Computed values

- 4H-SiC in P63mc, Mn substituting for Si, on the 2a site with 4 C neighbours at a mean 1.88 Å, with the pure elements as reservoirs: r2SCAN with HSE06 band edges (remark: not checked against measurements) formation energy with Fermi level in mid gap 2.88 eV, most stable charge with Fermi level in mid gap 0.00 e
- hexagonal La2O3 in P-3m1, interstitial Si, with the pure elements as reservoirs: r2SCAN with HSE06 band edges (remark: a lower state may be missing; an unsure finite-size correction; not checked against measurements) formation energy with Fermi level in mid gap 0.21 eV, most stable charge with Fermi level in mid gap 4 e
- tungstenite (WS2) in P63/mmc, As substituting for S, with the pure elements as reservoirs: hybrid DFT (HSE06) (remark: not checked against measurements) formation energy with Fermi level in mid gap 1.38 eV, most stable charge with Fermi level in mid gap -1 e, formation energy with Fermi level at valence band top (charge -1) 2.17 eV
- alpha-Al2O3, Mo substituting for Al, in the growth that favours it most, with chemical potentials relative to the elements of 0 eV for Mo and -3.51 eV for Al: r2SCAN with HSE06 band edges (remark: not checked against measurements) formation energy with Fermi level in mid gap 1.98 eV
- beta-MoSi2 in P6222, Sn substituting for Si, with the pure elements as reservoirs: rev-vdW-DF2 with HSE06 band edges (remark: an unsure finite-size correction; not checked against measurements) formation energy with Fermi level in mid gap 2.18 eV, most stable charge with Fermi level in mid gap 0.00 e
- 2H-WSe2 in P63/mmc, Ti substituting for W, with the pure elements as reservoirs: rev-vdW-DF2 with HSE06 band edges (remark: not checked against measurements) formation energy with Fermi level in mid gap -1.21 eV, most stable charge with Fermi level in mid gap -1 e
- alpha-GeTe, Er substituting for Ge, with the pure elements as reservoirs: r2SCAN+rVV10 with HSE06 band edges (remark: the guest's 4f shell is frozen; not checked against measurements) formation energy with Fermi level in mid gap -2.90 eV, most stable charge with Fermi level in mid gap 1 e
- zircon-type ZrSiO4, K interstitial, with the pure elements as reservoirs: r2SCAN with HSE06 band edges (remark: a lower state may be missing; not checked against measurements) formation energy with Fermi level in mid gap 4.45 eV, most stable charge with Fermi level in mid gap 1 e
- tausonite (SrTiO3), Ga substituting for Ti, with the pure elements as reservoirs: hybrid DFT (HSE06) (remark: a hybrid suits this metal reservoir poorly; not checked against measurements) formation energy with Fermi level in mid gap 5.09 eV, most stable charge with Fermi level in mid gap -1 e, formation energy with Fermi level at valence band top (charge -1) 6.75 eV
- HfSiO4 in I41/amd, As substituting for Si, with the pure elements as reservoirs: r2SCAN with HSE06 band edges (remark: not checked against measurements) formation energy with Fermi level in mid gap 6.20 eV, most stable charge with Fermi level in mid gap 1 e
- m-ZrO2, Si substituting for Zr, with the pure elements as reservoirs: hybrid DFT (HSE06) (remark: a hybrid suits this metal reservoir poorly; not checked against measurements) formation energy with Fermi level in mid gap 4.59 eV, most stable charge with Fermi level in mid gap 0.00 e, formation energy with Fermi level at valence band top (charge 0) 4.59 eV, formation energy with Fermi level at valence band top (charge -1) 9.32 eV, formation energy with Fermi level at valence band top (charge -2) 14.19 eV
- HfZrO4 in Cmmm, In on Hf's site, with the pure elements as reservoirs: rev-vdW-DF2 with HSE06 band edges (remark: not checked against measurements) formation energy with Fermi level in mid gap 5.97 eV, most stable charge with Fermi level in mid gap -1 e